Simulation summary

| formula | system | method | r(Al–O) for the bond made in the reaction [Å] | aluminum-oxygen bond order from Mayer analysis for the bond that the reaction forms |
|---|---|---|---|---|
| transition state of the gas-phase ligand exchange Rh(acac)(cod) + AlI3 → Rh(cod)I + Al(acac)I2 | singlet path, step 2 of 2; acac: acetylacetonate, cod: 1,5-cyclooctadiene | ωB97X-D3(BJ) | 1.77 | 0.95 |